Computed values

r2SCAN+rVV10 run on wurtzite GaN with Zn on 16.7% of the cation sites and Hf on 16.7% of the cation sites, (0001) film at 0% biaxial strain, one quasi-random Ga32Zn8Hf8N48 cell, single domain (remark: not checked against measurements) finished: C11 = 298 GPa, C12 = 138 GPa, C13 = 117 GPa, C33 = 274 GPa, C44 = 78 GPa